Simulation summary

MoNb₂O₈ in C2/m, lattice fixed to that of V₂MoO₈
functional: SCAN+rVV10
computed band gap: 0.2 eV

CaSb₂O₄ in I4/mmm, lattice fixed to that of CaIn₂O₄
functional: DSH
computed minimum direct energy gap: 2.850 eV

Co₂MgCa₂ in Immm
functional: DFT-r2SCAN
remark: doubtful: it relaxed to a cell whose proportions differ from the given one's by over 8%
E_f: 0.2 eV/atom

Cd₄Hg₂S₃Se₃ in P3m1
functional: GW (G0W0@r2SCAN)
computed minimum direct energy gap: 0.792 eV

Na2MgH4 in I4/mmm
functional: DFT (LDA)
remark: doubtful
hole effective mass (harmonic mean over directions): 0.933 m0

Cu₂Mg₂Sr in I4/mmm
functional: DFT-r2SCAN
C33: 73.79 GPa
C44: 22.93 GPa
Poisson's ratio ν_H in the Hill approximation: 0.312
longitudinal sound speed in the polycrystalline material: 4.290 km s⁻¹
v_t (polycrystal): 2.240 km s⁻¹
Debye temperature from elastic wave velocities: 266.3 K

MnTe₂ in Fd-3m
functional: LDA (VWN)
computed band gap: 0.0 eV

Co₇RuTa₄ in P2/m, biaxial ε_∥ = +1.2%, (001) plane
functional: DFT-PBEsol
net spin moment: 0.2 μB/atom

AgZrLaN in Cmcm, +2% biaxial (100) strain at constant perpendicular cell length
functional: DFT-PBEsol
computed band gap: 0.0 eV

AlCu₂Au in P2₁/m
functional: DFT-r2SCAN
volumetric mass density: 10.56 g/cm³
mean nearest-neighbor separation: 2.540 Å
lattice parameter along the a axis: 5.301 Å
b-axis length: 3.878 Å
cell length c: 5.396 Å
conventional unit cell angle β: 95.97 deg

Ge₃SeTe₂ in Pmmn, [100] axis strained uniaxially by +1.2%
functional: DFT-PBEsol
strain energy: 0.847 meV/atom
tension-positive uniaxial stress: 1.022 GPa

InScLa₂O₆ in P2₁/c, under an applied pressure of 3 GPa
functional: DFT-HSE06
remark: doubtful
hole effective mass (harmonic mean over directions): 1.197 m0

C₂Br₃N in P2₁/c, under an applied pressure of 1.5 GPa
functional: rVV10
effective mass of electrons: 1.77 m0

InGa6N4As3 in R3m, -1% biaxial strain in the (0001) plane
functional: DFT-HSE06
volume per atom: 16 Å^3/atom

CaSc₂CSn in P4/mmm
functional: DFT-r2SCAN
volumetric mass density: 4.232 g/cm³
mean nearest-neighbor separation: 2.510 Å
lattice parameter along the a axis: 4.583 Å
cell length c: 4.871 Å
mean bond length between the Ca site and its 2 nearest neighbours: 2.436 Å

PtV₅Nb₃ in Imm2
functional: DFT-r2SCAN
volume per atom: 15 Å^3/atom

GaAlZn₂Ag₂Se₆ in P1
functional: DFT-r2SCAN
volume per atom: 24 Å^3/atom

MoAs₂ in Cmc2₁, biaxial ε_∥ = +2%, (001) plane
functional: PET-OMat-S (machine-learned potential)
strain energy: 10.74 meV/atom
⟨σ_∥⟩ (tension positive): 4.863 GPa

MnFe4Co2Pt in I4/mmm
functional: DFT-PBEsol
net spin moment: 2.2 μB/atom

Sr2BaBN3 in P4/mmm
functional: MACE-MPA-0 (machine-learned potential)
min. optical phonon freq. at Γ (imag. as negative): 57.28 cm-1

Ba₂SbBr in R-3m, lattice fixed to that of Ba₂BiBr
functional: PBEsol+D3(BJ)
remark: doubtful: it relaxed to a cell whose proportions differ from the given one's by over 8%
C33: 20.06 GPa
C44: 28.77 GPa
Poisson's ratio ν_H in the Hill approximation: 0.264
longitudinal sound speed in the polycrystalline material: 2.836 km s⁻¹
v_t (polycrystal): 1.605 km s⁻¹
Debye temperature from elastic wave velocities: 158.2 K

MoV₂Te₆ in C2/m, [100] axis strained uniaxially by +0.75%
functional: rMS-RPBEl
D(E) averaged from about 0.2 eV below to about 0.2 eV above E_F: 0.364 states/eV per atom

BaPbScNbO6 in R3
functional: DFT-PBEsol
E_f: -2.8 eV/atom

PdMoNb₆ in I4/mmm, biaxial ε_∥ = -1%, (110) plane
functional: DFT-r2SCAN
volume per atom: 17 Å^3/atom